First-principles data

Within PBE0-D3(BJ)/SMD//B3LYP-D4, the reaction of the OH⁻ anion with Si(CH3)(NH2)2–NHSiH3 (model compound for SiCN) that cleaves the Si–N linkage in water (1 M etchant, 3 more waters treated explicitly, associative channel) (remark: this method missed its lab check; ωB97M-V's Si-N barriers are far below those from measured etch rates) is found to have a Gibbs free energy barrier at 25 °C (largest rise from the reactants or any preceding minimum) of 71.2 kJ mol⁻¹ and a per-bond log10 TST rate (rate in s⁻¹) for 1 M etchant at T = 25 °C of 0.3.
Within PBEsol ΔSCF on r²SCAN geometries, Ge on Si's site next to interstitial H in diamond cubic Si (Fd-3m) (charge -1, atom: Ge with 4 Si at 2.41 to 2.58 Å, part of the defect) (remark: such values missed their lab check; one k-point can split like atoms by about 0.3 eV) is found to have a Ge 2p core-level binding energy shift relative to substitutional Ge on the Si site in charge state 0 of -0.67 eV.
bare rutile SnO2(110) was studied in HSE06//r²SCAN+rVV10 (remark: a thin slab's edges, which may be those of its other face), where its E_VBM − E_vac equals -8.65 eV and its EC relative to E_vac equals -6.23 eV.
Within ωB97M-V//ωB97X-D3(BJ), the gas-phase ligand exchange Ir(Me-amd)(CO)2 + BH3 → IrH(CO)2 + BH2N(C(CH3)(NCH3))(CH3) (Me-amd: N,N'-dimethylacetamidinate) is found to have an Eckart tunnelling correction κ for the highest-energy TS at 100 °C of 1, an Eckart tunnelling correction κ for the highest-energy TS at 200 °C of 1, an Eckart tunnelling correction κ for the highest-energy TS at 300 °C of 1 and an Eckart tunnelling correction κ for the highest-energy TS at 400 °C of 1.
Within r²SCAN-D4//ωB97X-D3(BJ), H-atom loss on electron ionization of gaseous Ti(O)H2 (products: Ti(O)H⁺ + H + 2 e⁻) (remark: not checked against measurements) is found to have a thermodynamic threshold (T = 0 K) of 10.31 eV.
Within optB88-vdW//rev-vdW-DF2, the reaction Ru(PF3)* → Ru* + PF3* on Ru(0001) (remark: the same calculation in rev-vdW-DF2 missed its lab check; a bond is so stretched that an adsorbate may be little more than its pieces; a ligand is bound by another atom than usual) is found to have an activation barrier relative to the adsorbed reactant of 0.46 eV.
an isolated Cu adatom on single-layer MoSe2 (unreacted with the surface) was studied in rev-vdW-DF2 (remark: the same calculation in r2SCAN+rVV10 missed its lab check), where its Eb = E_slab + E_atom − E_slab+atom equals 1.25 eV.
Within PBEsol on r²SCAN geometries, As on Ga's site at the I1 stacking fault on (0001) in gallium nitride (P63mc) (q = 0) (remark: not checked against measurements) is found to have a segregation energy at the site closest to the fault plane (negative = bound) of -0.063 eV.
V_O with 2 added H near the a-HfO2/a-InGaZn4O7 interface (0.2 angstroms inside the HfO2 (amorphous) from interface 1) was studied in hybrid DFT (HSE06) (remark: one site in one model), where its net spin moment of the cell at charge +2 equals 0.00 μB.
calcium-doped Hf0.5Zr0.5O2, monoclinic P21/c polymorph, 3.12% cation-site substitution, 1.56% of O sites vacant as compensation (epitaxially strained to the (001) plane of the polar phase at 0% biaxial strain, in its own lowest-energy orientation, single Zr16Hf15CaO63 SQS) was studied in DFT (PBEsol) (remark: not checked against measurements), where its minimum pseudocubic lattice parameter equals 5.039 Å, its intermediate axis length of the pseudocubic unit cell equals 5.245 Å and its largest pseudocubic lattice parameter equals 5.290 Å.
Within hybrid DFT (HSE06), Gd-doped wurtzite Al0.75Sc0.25N with Gd on 8.33% of cation sites (σ = 0, single SQS configuration, Al32Sc12Gd4N48) (remark: this method missed its lab check; 4f levels left out) is found to have a theoretical band gap (counting any defect levels) of 4.41 eV.
Within DFT (r2SCAN), a Ga atom (bonded to 4 O at 1.82 to 1.87 Å) (the lower in coupling of 2 such) in amorphous InGaZnO4 of low density (5.53 g/cm³) (defect-free, quenched sample 2) (remark: such values missed their lab check; a learned potential made the glass; the sign means little, as η is near 1) is found to have a C_Q (e²qQ/h) of ⁷¹Ga of -18.6 MHz and a quadrupole asymmetry parameter η of 0.90.
The point defect Cu(Hf) in HZO (Pc) (polar orthorhombic phase, Hf and Zr in alternate (001) planes, charge -3, atom: O with 2 Zr at 2.05 to 2.17 Å and 1 Hf at 2.07 Å, 3.1 Å from the defect) was studied in DFT (r2SCAN), where its net Bader charge on O in the ground state equals -1.31 e and its Bader charge difference Δq of O (defective minus pristine crystal) equals 0.04 e.
Within HSE06-D3//r²SCAN+rVV10, MoF6 adsorbed on β-Si3N4(0001) with 6.0 NH2 and 6.0 NH per nm² (coverage 0.67 per nm², intact) (remark: not checked against measurements; the gap nearly closes, so it's sensitive to the cell and method; at best metastable, as a reacted form is lower in r2SCAN+rVV10) is found to have a binding energy to the surface (negative if bound) of -1.04 eV.
A C atom (in a molecule with no bond to the surface; bonded to H, C and N; 1.4 Å below the adsorbate-free surface's top heavy atom) of intact adsorbed imidazole on CH3-terminated amorphous SiO2 (4.1 Si-CH3 nm⁻²) (coverage = 0.69/nm2) was studied in PBEsol ΔSCF on r²SCAN+rVV10 geometries (remark: its lab check passed, but had no case like this; one small patch, and a learned potential made the glass), where its C 1s core ionization energy (relative to the vacuum level of the surface with no adsorbate, calibrated using one experimental peak) equals 289.89 eV.
Within DFT (PBEsol), randomly placed Si atoms on Co sites in cobalt disilicide (Fm-3m) (defect-to-lattice-site ratio 12.1:100, corresponding to 36% of the cobalt positions) (remark: a cell changed shape, which a film might not allow) is found to have a r.m.s. atomic displacement √⟨u²⟩ relative to the lattice sites of 0.22 Å and a largest principal strain against the perfect crystal at equal volume (in any cell, uncertain by up to 2 points) of 5.3 %.
Within transition-state theory with Eckart tunneling on PW6B95-D3(BJ)//ωB97X-D3(BJ), the gas-phase ligand exchange Ti(N(CH3)2)4 + SiH2Cl2 → Ti(N(CH3)2)3Cl + SiH2ClN(CH3)2 (remark: not checked against measurements; overstated, as the saddle lies below the reactants) is found to have a base-10 logarithm of the limiting high-pressure rate constant k∞ in cm³ molecule⁻¹ s⁻¹ at 100 °C of -16.6, a base-10 logarithm of the limiting high-pressure rate constant k∞ in cm³ molecule⁻¹ s⁻¹ at 200 °C of -16.6, a base-10 logarithm of the limiting high-pressure rate constant k∞ in cm³ molecule⁻¹ s⁻¹ at 300 °C of -16.6 and a base-10 logarithm of the limiting high-pressure rate constant k∞ in cm³ molecule⁻¹ s⁻¹ at 400 °C of -16.6.
a substitutional O atom in the top layer of Pd(111) (O moves off-site on relaxation) was studied in rev-vdW-DF2 (remark: metastable, as the impurity lies lower away from the site), where its perpendicular height of oxygen measured from the outermost atoms of the clean surface equals 1.07 Å, its off-center displacement of O equals 1.97 Å, its r(O–nearest Pd) equals 1.90 Å, its partial charge on O from Bader analysis equals -0.62 e and its maximum relaxation distance of any host atom equals 0.07 Å.
Within CCSD(T)//PBE0-D3(BJ), the gas-phase reaction P(OiPr)3 → PH(OiPr)2 + Me2CO (remark: not checked against measurements) is found to have a ΔH_298K for the reaction of 125.8 kJ mol⁻¹.
Within detailed balance with unit sticking on r²SCAN+rVV10//rev-vdW-DF2, Al(N(CH3)2)2(acac) adsorbed on Al-terminated RuAl(100) (acac: acetylacetonate) (remark: the same calculation in rev-vdW-DF2 missed its lab check on binding energies) is found to have a log₁₀ of the desorption rate coefficient in s⁻¹ at 200 °C of -14.5, a log₁₀ of the desorption rate coefficient in s⁻¹ at 300 °C of -8.2 and a log₁₀ of the desorption rate coefficient in s⁻¹ at 400 °C of -3.8.
H interstitial in 2:3:1 (In:Ga:Zn) amorphous In-Ga-Zn oxide (mean across 9 OH sites, each with 1 In and 1 Ga next to its O, Fermi level at the bottom of the conduction band, with respect to ½H2) was studied in hybrid DFT (HSE06) (remark: a learned potential made the glass; not checked against measurements), where its ΔEf (charge +1) equals -0.72 eV.
the gas-phase dissociative electron attachment e⁻ + ZrI2 → ZrI⁻ + I was studied in ωB97M-V//ωB97X-D3(BJ) (remark: not checked against measurements), where its thermodynamic threshold (T = 0 K) equals 2.54 eV.
the gas-phase dissociative electron attachment e⁻ + Ta(NtBu)(NH2) → Ta(NH2) + NtBu⁻ was studied in ωB97M-V//ωB97X-D3(BJ) (remark: not checked against measurements), where its thermodynamic threshold (T = 0 K) equals 5.45 eV.
Within scalar-relativistic r²SCAN, an isolated system of one neutral molybdenum atom and one neutral platinum atom (lowest state found, E(AB) − E(A) − E(B)) (remark: not checked against measurements; lacks spin-orbit coupling, which matters here) is found to have an E_int at R = 1.8 Å of 1.204 eV, an E_int at R = 2 Å of -2.213 eV and an E_int at R = 2.2 Å of -3.098 eV.